compound & space group & case & functional & remark & formation enthalpy [eV atom⁻¹] & expt. \\
\hline
Mo2ReSSe5 & Cm & sheet, 1 layer & BEEF-vdW & doubtful: it includes the strain energy of another functional's geometry & -0.43 & - \\
ZnPt$_{4}$Hf$_{2}$Mg & R$\bar{3}$m & - & GGA-PBEsol & - & -0.90 & - \\
Fe8Pt & I4/mmm & - & r²SCAN & doubtful: it includes the strain energy of another functional's geometry & -0.09 & - \\
Sn$_{2}$HgCdNa$_{4}$Se$_{8}$ & P$\bar{4}$2m & - & r²SCAN+rVV10 & doubtful: it includes the strain energy of another functional's geometry & -0.81 & - \\
Zn$_{2}$HgSeTe$_{2}$ & Cm & - & HSE & - & -0.53 & - \\
CaWO4 & I41/a & - & r²SCAN & - & -2.88 & formation enthalpy = -1624 kJ/mol (298 K) \\
Zn$_{4}$HgMgTe$_{6}$ & P3m1 & - & GGA-PBEsol & - & -0.40 & - \\
ZrHf$_{7}$C$_{3}$N$_{5}$ & P3m1 & - & PET-MAD-S 1.6 (machine-learned potential) & - & -1.55 & - \\
AlPtZr & P$\bar{6}$2m & - & GGA-PBEsol & - & -1.06 & - \\
Co$_{4}$Rh & R$\bar{3}$m & - & SOGGA & doubtful: it includes the strain energy of another functional's geometry & 0.10 & - \\
NbZr$_{2}$HfN$_{4}$ & P4/mmm & - & PET-OMat-S (machine-learned potential) & - & -1.60 & - \\
SrCa2Te3 & Immm & - & optB88-vdW & doubtful: it includes the strain energy of another functional's geometry & -1.78 & - \\
TlHg$_{2}$CsTeSe$_{3}$ & P1 & - & vdW-DF2 & doubtful: it includes the strain energy of another functional's geometry & -0.38 & - \\
Mg4La4ZnCd3In4 & P-43m & - & HSE & - & -0.41 & - \\
Rh$_{6}$Zr$_{5}$Sc & Cmmm & - & mBEEF & doubtful: it includes the strain energy of another functional's geometry & -0.90 & - \\
Ga$_{2}$Ba$_{3}$Si$_{4}$ & C2/m & - & GGA-PBEsol & - & -0.49 & - \\
CaSnN2 & R-3m, No. 166 & - & PET-OMAD-S (machine-learned potential) & - & -0.61 & - \\
Ag$_{3}$Ca$_{3}$As$_{2}$Sb & P$\bar{6}$2m & - & r²SCAN+rVV10 & - & -0.88 & - \\
Ga$_{4}$In$_{6}$AsP$_{5}$Sb$_{4}$ & C2 & - & GGA-PBEsol & doubtful: it relaxed to a cell whose proportions differ from the given one's by over 8% & -0.13 & - \\
wurtzstannite HgCu$_{2}$GeS$_{4}$ & - & - & LDA & doubtful: it includes the strain energy of another functional's geometry & -0.39 & - \\
MoTaS$_{3}$Se & Cm & - & r²SCAN & doubtful: it includes the strain energy of another functional's geometry & -1.02 & - \\
CrBr$_{2}$ & P4$_{2}$/mnm & - & vdW-DF-cx & doubtful: it includes the strain energy of another functional's geometry & -0.86 & CrBr2 (monoclinic, C2/m): formation enthalpy = -72.2 kcal/mol (298 K) \\
TaHfN & P4/nmm & - & GGA-PBEsol & - & -1.21 & - \\
CsZnAs & P-6m2 & - & PBEsol+D3 & doubtful: it includes the strain energy of another functional's geometry & -0.42 & - \\